Computed values

According to HSE06 hybrid DFT, a defect pair of a substitutional P impurity at the Si site and a substitutional Al impurity at the Si site in HfSiO<sub>4</sub> (space group I4<sub>1</sub>/amd) (charge -1, spin 1/2, about C1 symmetry, nucleus: P with 4 O at 1.60 to 1.69 Å, part of the defect and with the most spin) (remark: this charge is never the stable one; the isotropic part lacks core polarization) has a ³¹P principal hyperfine coupling constant (smallest in magnitude) of 2786 MHz, a ³¹P A-tensor principal component of second-largest magnitude of 2827 MHz and a strongest principal phosphorus-31 hyperfine coupling of 3198 MHz. According to HSE06 hybrid DFT, a substitutional Au impurity at the Ga site in GaP (charge +1, spin 3/2, about Td symmetry, nucleus: P with 4 Ga at 2.36 Å, 9.74 Å from the atom with the most spin, mean of 12 alike) (remark: the ground state is unsure; the isotropic part lacks core polarization) has a ³¹P principal hyperfine coupling constant (smallest in magnitude) of 1.52 MHz, a ³¹P A-tensor principal component of second-largest magnitude of 1.77 MHz and a strongest principal phosphorus-31 hyperfine coupling of 4.90 MHz. At the HSE06 hybrid DFT level, a substitutional Ga impurity at the P site in InP (charge -1, spin 1/2, about C1 symmetry, nucleus: P with 4 In at 2.56 to 2.57 Å, 4.24 Å from the atom with the most spin) (remark: the isotropic part lacks core polarization) shows a ³¹P principal hyperfine coupling constant (smallest in magnitude) of 43.1 MHz, a ³¹P A-tensor principal component of second-largest magnitude of 45.1 MHz and a strongest principal phosphorus-31 hyperfine coupling of 101 MHz.